We ran r2SCAN+rVV10 on a V_S–2F complex near the a-Al2O3/monolayer MoS2 interface (interface 1, 1.5 Å deep in the monolayer MoS2) (remark: one site in one model; a broken-symmetry spin state; includes a wider rearrangement of the stack; its depth differs with its charge; not checked against measurements) and found that its binding energy (positive if bound) relative to 2 separate atoms of interstitial F 1.8 Å into the amorphous Al2O3 (Fermi level at the CBM of monolayer MoS2) is -0.42 eV.